| formula | space group | case | functional | remark | result |
|---|---|---|---|---|---|
| RbZn2BO3Br2 | R32 | S substituting for Br, 1 in 8 | GGA-PBEsol | - | net magnetic moment of the simulation cell (spin only) 1 μB; maximum atom-resolved spin moment 0.538 μB |
| zinc-blende MgSe | F-43m | Ge_Se, sublattice concentration 1/27 | PBEsol+SOC | - | net magnetic moment of the simulation cell (spin only) 1.991 μB; maximum atom-resolved spin moment 0.564 μB; largest absolute orbital contribution to an atom's magnetic moment 0.053 μB |
| FeCl4 | Cmmm | neutral V_Cl (2-fold site), supercell size: 40 atoms | rVV10 | doubtful | net magnetic moment of the simulation cell (spin only) 0.000 μB; maximum atom-resolved spin moment 2.860 μB |
| NpS | Pm-3m | neutral Np vacancy, 32-atom cell | HSE | - | net magnetic moment of the simulation cell (spin only) 69.07 μB; maximum atom-resolved spin moment 3.877 μB |
| tetragonal scheelite BiVO4 | I41/a | Ru substituting for V, 1 in 4 | r²SCAN | doubtful: the moment doesn't fit the electron count, so bands are partly filled on this k-mesh | net magnetic moment of the simulation cell (spin only) 1.667 μB; maximum atom-resolved spin moment 0.919 μB |
| MgCdSe2 | P-4m2 | Bi substituting for Se, 1 in 16 | GGA-PBEsol | - | net magnetic moment of the simulation cell (spin only) 1 μB; maximum atom-resolved spin moment 0.251 μB |
| CrFe2O5 | C2/c | neutral V_O (next to 1 Cr and 3 Fe), supercell size: 48 atoms | HISS | doubtful: the cells may be in different spin or electronic states, so their differences needn't come from the stated change | net magnetic moment of the simulation cell (spin only) 0.000 μB; maximum atom-resolved spin moment 2.565 μB |
| Nb2TiZnO8 | P2 | In_Zn, sublattice concentration 1/4 | GGA-PBEsol | - | net magnetic moment of the simulation cell (spin only) 1 μB; maximum atom-resolved spin moment 0.110 μB |